First-principles data

According to DD-PBE0 on r2SCAN geometries, a-SiOₓ, x = 1.5, with a single Ga interstitial (q = +1, midgap Fermi level, mean over the most stable site in each supercell) (remark: not checked against measurements; the glass is a bond-switching model) has an E$_{sol}$ vs. isolated Ga atom of -1.01 eV.

At the PBEsol on r2SCAN geometries level, an Al atom inserted into amorphous Ru$_{80}$P$_{20}$ (relaxation started from the biggest holes in the network, averaged over sites) (remark: not checked against measurements; a learned potential made the glass) shows a solution energy with respect to elemental bulk Al of -0.59 eV.

At the PBE0-D3(BJ) on r2SCAN+rVV10 geometries level, one NH3 molecule in PSG with a cation fraction P/(P + Si) of 1/9 (model Si$_{32}$P$_4$O$_{74}$) (most stable site in a single supercell, center 2.22 Å from the nearest unperturbed host atom, shortest guest–host distance d(H–O) = 1.91 Å) (remark: not checked against measurements; the glass is a bond-switching model) shows an energy of solution from the gas phase (negative if energetically favourable) of -0.73 eV.

According to RPBE on r2SCAN geometries, a substitutional Co impurity in Os in P6$_3$/mmc (remark: not checked against measurements) has a Co defect formation energy (reference: elemental bulk Co) of 0.46 eV.

At the rev-vdW-DF2 on r2SCAN+rVV10 geometries level, one Ar atom in Al$_3$O$_3$N in non-crystalline form (most stable site in a single supercell, center 2.14 Å from the nearest unperturbed host atom, shortest guest–host distance d(Ar–O) = 2.50 Å) (remark: not checked against measurements; a learned potential made the glass) shows an energy of solution from the gas phase (negative if energetically favourable) of 2.07 eV.

At the r2SCAN+rVV10 level, one NO molecule in densified SiO$_2$ glass (most stable site in a single supercell, center 2.58 Å from the nearest unperturbed host atom, shortest guest–host distance d(N–O) = 2.68 Å) (remark: not checked against measurements; the glass is a bond-switching model; the search can miss sites where the gas takes an electron or reacts) shows an energy of solution from the gas phase (negative if energetically favourable) of -0.19 eV and a ΔZPE of dissolution of 0.05 eV.

At the rev-vdW-DF2 on r2SCAN+rVV10 geometries level, one He atom in hydrogenated a-C containing 36 atom % H (C$_{96}$H$_{54}$ supercell) (most stable site in a single supercell, center 2.77 Å from the nearest unperturbed host atom, shortest guest–host distance d(He–H) = 2.77 Å) (remark: not checked against measurements; the glass is a bond-switching model) shows an energy of solution from the gas phase (negative if energetically favourable) of -0.06 eV.

At the r²SCAN level, an Ti atom inserted into amorphous TaC (relaxation started from the biggest holes in the network, averaged over sites) (remark: not checked against measurements; a learned potential made the glass; the glass settled further at some sites) shows a solution energy with respect to elemental bulk Ti of -2.15 eV.